PBE+D3(BJ) gives TiMoSe4 (P-6m2) (+2% uniaxial strain along [0001]) an avg. transverse strain εT of -0.128 %. PBEsol predicts that 2H-copper indium oxide (P6₃/mmc) ([0001] axis strained uniaxially by +3%) has an avg. transverse strain εT of -1.188 %.